crystal & symmetry & theory & result \\
\hline
Ta7W & R-3m, #166 & SevenNet-l3i5 (machine-learned potential) & elastic constant C44 33.72 GPa; Poisson's ratio (Hill average) 0.441; longitudinal speed of sound in a polycrystal 3.814 km/s; transverse speed of sound in a polycrystal 1.238 km/s; elastic Debye temperature 159.9 K \\
Al3In3Sb4As2 & P3m1 & DFT-PBEsol & elastic constant C44 22.38 GPa; Poisson's ratio (Hill average) 0.291; Vickers hardness (empirical estimate) 3.754 GPa; longitudinal speed of sound in a polycrystal 4.125 km/s; transverse speed of sound in a polycrystal 2.239 km/s; elastic Debye temperature 240.3 K \\
CsInBiH & P3m1 & DFT-PBEsol & elastic constant C44 12.59 GPa; Poisson's ratio (Hill average) 0.267; longitudinal speed of sound in a polycrystal 2.455 km/s; transverse speed of sound in a polycrystal 1.384 km/s; elastic Debye temperature 144.0 K \\
Ti4NiAg & P4/mmm, #123 & EAM (force field) & elastic constant C44 61.99 GPa; Poisson's ratio (Hill average) 0.352; longitudinal speed of sound in a polycrystal 5.026 km/s; transverse speed of sound in a polycrystal 2.399 km/s; elastic Debye temperature 314.6 K \\